## regular Si-N bond near the interface of nitrided SiO2 on Si(001), 1.5 Å into the amorphous SiO2 from interface 1, total charge 0, reaction: Si-N + HF → Si-F + H-N
RPBE results
remark: one path at one site in one model; may include a change elsewhere in the stack; not checked against measurements
relative energy of the initial state (zero: separated neutral site and HF gas molecule): 0.81 eV
transition-state energy relative to the isolated neutral site and gas-phase HF: 1.38 eV
formation energy of the final state from the neutral site and gas-phase HF: 0.26 eV

## V_O near the interface of SiO2 on Si0.75Ge0.25(001), Si0.75Ge0.25 lattice-matched in plane to Si, 0.1 Å into the amorphous SiO2 from interface 1, total charge 0, reaction: Si-Si + HF → Si-F + H-Si
r2SCAN results
remark: one path at one site in one model; not checked against measurements
relative energy of the initial state (zero: separated neutral site and HF gas molecule): -0.13 eV
transition-state energy relative to the isolated neutral site and gas-phase HF: 1.47 eV
formation energy of the final state from the neutral site and gas-phase HF: -1.43 eV